DFT results

Q: What does r²SCAN give for trigonal CoNi5H3 in P31m, no. 157?
A: The calculated density is 8.47 g/cm³, the decomposition energy (negative if stable) is 63 meV/atom, the E_coh is 3.84 eV/atom and the total DOS at the Fermi energy is 0.88 per eV per atom.

Q: What does r2SCAN+rVV10 give for monoclinic Rb6PdH2 in C2/m, no. 12?
A: The calculated density is 2.09 g/cm³, the decomposition energy (negative if stable) is 48 meV/atom, the E_coh is 1.68 eV/atom and the total DOS at the Fermi energy is 0.42 per eV per atom.

Task: estimate the r²SCAN result for trigonal NaPrCd2S4 in P-3m1, no. 164.
Answer: calculated density 4.25 g/cm³ and decomposition energy (negative if stable) 45 meV/atom

Experiment gives Ag3SbS3 (R3c) a density of 5.85 g/cm³ (pyrargyrite, pure mineral).
Task: estimate the r2SCAN+rVV10 result for pyrargyrite Ag3SbS3.
Answer: calculated density 5.86 g/cm³, decomposition energy (negative if stable) 15 meV/atom and E_coh 3.27 eV/atom